DFT results

formula	method	remark	result
CdBr₂/ZrSeS vdW heterojunction	r2SCAN+rVV10 with HSE06 band edges	-	CBM of CdBr₂ relative to ZrSeS 1.37 eV
CaI₂/PtSeS vdW heterojunction	r2SCAN+rVV10 with HSE06 band edges	-	CBM of CaI₂ relative to PtSeS 2.15 eV
InOBr/ZrSeS vdW heterojunction	r2SCAN+rVV10 with HSE06 band edges	-	CBM of InOBr relative to ZrSeS 0.586 eV
LaOCl on GaTe	r2SCAN+rVV10 with HSE06 band edges	-	CBM of LaOCl relative to GaTe 1.34 eV
PtSeTe on HfSeS	r2SCAN+rVV10 with HSE06 band edges	unreliable, as it has next to no gap	CBM of PtSeTe relative to HfSeS 0.920 eV
HfSe₂/In2Se3-oct vdW heterojunction	r2SCAN+rVV10 with HSE06 band edges	-	CBM of HfSe₂ relative to In₂Se₃-oct 0.600 eV
PbBi₂Te₄/PtSTe vdW heterojunction	r2SCAN+rVV10 with HSE06 band edges	unreliable, as it has next to no gap	CBM of PbBi₂Te₄ relative to PtSTe -1.15 eV
MoSeTe on PtTeS	r2SCAN+rVV10 with HSE06 band edges	unreliable, as it has next to no gap	CBM of MoSeTe relative to PtTeS 1.49 eV
SnS on PtTe2	r2SCAN+rVV10 with HSE06 band edges	-	CBM of SnS relative to PtTe₂ 0.810 eV
ZrS₂/MoSeTe vdW heterojunction	r2SCAN+rVV10 with HSE06 band edges	unreliable, as it has next to no gap	CBM of ZrS₂ relative to MoSeTe -1.22 eV
PtSeS/HfSe₂ vdW heterojunction	r2SCAN+rVV10 with HSE06 band edges	-	CBM of PtSeS relative to HfSe₂ 0.168 eV
GaS/Bi₂Te₂Se vdW heterojunction	r2SCAN+rVV10 with HSE06 band edges	-	CBM of GaS relative to Bi₂Te₂Se 1.45 eV
PtSeS/WSe₂ vdW heterojunction	r2SCAN+rVV10 with HSE06 band edges	-	CBM of PtSeS relative to WSe₂ -0.970 eV
MoSeS/MoSe₂ vdW heterojunction	r2SCAN+rVV10 with HSE06 band edges	-	CBM of MoSeS relative to MoSe₂ -0.497 eV
WSeS/HfSSe vdW heterojunction	r2SCAN+rVV10 with HSE06 band edges	-	CBM of WSeS relative to HfSSe 0.784 eV
arsenene on PbI2	r2SCAN+rVV10 with HSE06 band edges	-	CBM of arsenene relative to PbI₂ 0.682 eV
CaI₂/SnS₂ vdW heterojunction	r2SCAN+rVV10 with HSE06 band edges	-	CBM of CaI₂ relative to SnS₂ 2.50 eV
Mo₀.₂₅W₀.₇₅Te₂/HfNBr vdW heterojunction	r2SCAN+rVV10 with HSE06 band edges	-	CBM of Mo₀.₂₅W₀.₇₅Te₂ relative to HfNBr 0.481 eV
CdI₂/WSSe vdW heterojunction	r2SCAN+rVV10 with HSE06 band edges	-	CBM of CdI₂ relative to WSSe -0.236 eV
PtTeS on ZrS2	r2SCAN+rVV10 with HSE06 band edges	-	CBM of PtTeS relative to ZrS₂ -0.257 eV
In2Se3-oct on SnS	r2SCAN+rVV10 with HSE06 band edges	unreliable, as it has next to no gap	CBM of In₂Se₃-oct relative to SnS -1.70 eV
Mo0.75W0.25Se2 on WSTe	r2SCAN+rVV10 with HSE06 band edges	-	CBM of Mo₀.₇₅W₀.₂₅Se₂ relative to WSTe -0.697 eV
CaI2 on MgAl2S4	r2SCAN+rVV10 with HSE06 band edges	-	CBM of CaI₂ relative to MgAl₂S₄ 0.495 eV
CdCl₂/Bi₂Se₃ vdW heterojunction	r2SCAN+rVV10 with HSE06 band edges	-	CBM of CdCl₂ relative to Bi₂Se₃ 1.86 eV
antimonene on ZrSe2	r2SCAN+rVV10 with HSE06 band edges	unreliable, as it has next to no gap	CBM of antimonene relative to ZrSe₂ 1.23 eV
GaTe/ZrS₃ vdW heterojunction	r2SCAN+rVV10 with HSE06 band edges	-	CBM of GaTe relative to ZrS₃ 1.00 eV
PtS2 on HfNCl	r2SCAN+rVV10 with HSE06 band edges	-	CBM of PtS₂ relative to HfNCl -0.178 eV
BiOBr/MoTe₂ vdW heterojunction	r2SCAN+rVV10 with HSE06 band edges	-	CBM of BiOBr relative to MoTe₂ -1.12 eV
phosphorene/Bi₂Te₂S vdW heterojunction	r2SCAN+rVV10 with HSE06 band edges	-	CBM of phosphorene relative to Bi₂Te₂S 1.09 eV
MoSSe on Mo0.25W0.75Se2	r2SCAN+rVV10 with HSE06 band edges	-	CBM of MoSSe relative to Mo₀.₂₅W₀.₇₅Se₂ -0.0562 eV
PtSe2 on BiOI	r2SCAN+rVV10 with HSE06 band edges	-	CBM of PtSe₂ relative to BiOI 0.643 eV
MoSTe/PbI₂ vdW heterojunction	r2SCAN+rVV10 with HSE06 band edges	-	CBM of MoSTe relative to PbI₂ 0.986 eV